tetragonal LiHg2GaTe4 (space group I-42m, tetragonal)
functional: HSE
theoretical band gap: 1.2 eV

trigonal dititanium carbide (Ti2C) (space group P-3m1, trigonal)
functional: HSE
theoretical band gap: 0.0 eV

tetragonal LaPtGe3 (space group I4mm, tetragonal), +3% strain along the [001] axis, no transverse cell relaxation
functional: HSE
remark: without LO-TO splitting
top zone-centre optical mode: 228 cm-1

rhombohedral NaAg2ScCl6 (space group R-3, rhombohedral), ε_[1-100] = -1%, uniaxial
functional: GGA-PBEsol
strain energy per atom: 0.191 meV per atom
tension-positive uniaxial stress: -0.264 GPa